Calculated properties

trigonal Al2CS (P-3m1) was studied in r²SCAN+rVV10, where its calculated energy band gap equals 2.87 eV.
Within DFT-HSE06, tetragonal stannous fluoride (P41212) is found to have a calculated energy band gap of 4.26 eV.
tetragonal ZrNbCu (P4/nmm) was studied in DFT-r2SCAN, where its calculated energy band gap equals 0.00 eV.
monoclinic Zn3Al24O40 (Cm) was studied in DFT-HSE06, where its calculated energy band gap equals 0.00 eV.
Within DFT-r2SCAN, tetragonal BaLuCuFeO5 (P4mm) is found to have a calculated energy band gap of 0.47 eV.
triclinic In2AlAsSe3 (P1) was studied in DFT-HSE06, where its calculated energy band gap equals 1.65 eV.
Within DFT-HSE06, ErAgO2 (R-3m) (remark: 4f levels left out) is found to have a calculated energy band gap of 3.68 eV.
SrMg2P2 (P-3m1) was studied in G0W0 with spin-orbit coupling, where its calculated energy band gap equals 2.56 eV.
Within DFT-r2SCAN, monoclinic HoRuSi2 (P21/m) (remark: 4f levels left out) is found to have a calculated energy band gap of 0.00 eV.
CaMgS2 (R-3m) was studied in DFT-HSE06, where its calculated energy band gap equals 3.80 eV.
Within DD-r²SCANH, cubic MgSc2O4 (Fd-3m) is found to have a calculated energy band gap of 7.06 eV.
Within DD-r²SCANH with spin-orbit coupling, orthorhombic ScGaO3 (Pnma) is found to have a calculated energy band gap of 7.21 eV.
Within DFT-HSE06, monoclinic K2AsTe3 (P21/c) is found to have a calculated energy band gap of 1.45 eV.
Within rev-vdW-DF2, Sr2IrAl (R3m) is found to have a calculated energy band gap of 0.00 eV.
Li4SrP2 (R-3m) was studied in DFT-r2SCAN, where its calculated energy band gap equals 1.38 eV.
Within DD-r²SCANH with spin-orbit coupling, monoclinic ScNb2O6 (P21/c) is found to have a calculated energy band gap of 1.76 eV.
Within DFT-HSE06, monoclinic Ag2HfTe3 (C2/m) is found to have a calculated energy band gap of 1.13 eV.
orthorhombic rubidium pentasulfide (P212121) was studied in DFT-HSE06, where its calculated energy band gap equals 2.73 eV.
Within DD-RSH-CAM with spin-orbit coupling, chalcopyrite BeGeP2 is found to have a calculated energy band gap of 1.65 eV.
monoclinic Zr2(PO4)2(SeO4) (Pc) was studied in DD-RSH-CAM with spin-orbit coupling, where its calculated energy band gap equals 8.06 eV.
Within DFT-HSE06, double perovskite Ba2MgWO6 (Fm-3m) is found to have a calculated energy band gap of 4.35 eV.
Within DFT-r2SCAN, triclinic SrSi7P10 (P1) is found to have a calculated energy band gap of 1.01 eV.
monoclinic nitrosyl bromide (P21/c) was studied in optB86b-vdW, where its calculated energy band gap equals 1.27 eV.
tetragonal CuCd2GaTe4 (I-4) was studied in HSEsol, where its calculated energy band gap equals 1.29 eV.
Within DFT-r2SCAN, hexagonal BaPd4Ga6 (P-6m2) is found to have a calculated energy band gap of 0.00 eV.
Within DFT-HSE06, MgHfF6 (R-3) is found to have a calculated energy band gap of 9.91 eV.
Within DFT-HSE06, rhombohedral CaIrF6 (R-3) is found to have a calculated energy band gap of 2.10 eV.
Within DFT-HSE06, Hg2WO4 (C2/c) is found to have a calculated energy band gap of 2.99 eV.
hexagonal CaSn2P2 (P63/mmc) was studied in DFT-HSE06, where its calculated energy band gap equals 0.78 eV.
Within r²SCAN+rVV10, monoclinic Tb5SbTe5 (C2/m) (remark: 4f levels left out) is found to have a calculated energy band gap of 0.00 eV.
trirutile LiFe2F6 (P42nm) was studied in r²SCAN+U, where its calculated energy band gap equals 0.95 eV.
orthorhombic KCuZrTe3 (Pnma) was studied in DFT-HSE06, where its calculated energy band gap equals 0.64 eV.